Al2CoMn (P4/mmm) / r2SCAN / root-mean-square displacement of Mn along one axis at 0 K: 0.040 angstrom / root-mean-square displacement of Co along one axis at 0 K: 0.038 angstrom / root-mean-square displacement of Al along one axis at 0 K: 0.047 angstrom
TbSF (P4/nmm) / r2SCAN / highest LO frequency of the IR-active modes: 425 cm-1